{"formula": "Al2Rh4FeMn", "sg": "#123", "case": "Mg_Mn, site fraction 1/4", "xc": "PBEsol+DMFT", "max. long-lived d moment (PM state) [μ_B]": 3.943, "largest instantaneous d-electron local moment [μ_B]": 4.053}
{"formula": "Pd2PtMn", "sg": "#123", "xc": "PBEsol+DMFT", "max. long-lived d moment (PM state) [μ_B]": 4.034, "largest instantaneous d-electron local moment [μ_B]": 4.125}
{"formula": "NiPdTaTe3", "sg": "#11", "case": "two-dimensional structure, thickness 1 layer", "xc": "PBEsol+DMFT", "max. long-lived d moment (PM state) [μ_B]": 0.052, "largest instantaneous d-electron local moment [μ_B]": 0.979, "quasiparticle mass renormalization": 1.092}
{"formula": "Fe4MnW", "sg": "#216", "xc": "PBEsol+DMFT", "max. long-lived d moment (PM state) [μ_B]": 3.390, "largest instantaneous d-electron local moment [μ_B]": 3.597}